Calculated properties

Within r²SCAN, Ge_Si in ruthenium silicide RuSi (#221) is found to have a Bader charge of Ge of 0.44 e, a magnetic moment of Ge of 0 μB, a relaxation volume of 2.6 Å³, a shortest Ge-Ru distance of 2.55 Å and a shortest Ge-Si distance of 2.93 Å.
Vacancy-mediated germanium diffusion in niobium nitride NbN (#187) (substituting for N, as a complex with a vacant N site) was studied in r²SCAN (remark: a structure wasn't relaxed in its final electronic state), where its Bader charge of Ge (at the transition state) equals -0.57 e, its magnetic moment of Ge (at the transition state) equals 0.02 μB, its relaxation volume (at the transition state) equals 14.8 Å³, its shortest Ge-N distance (at the transition state) equals 2.13 Å and its shortest Ge-Nb distance (at the transition state) equals 2.33 Å.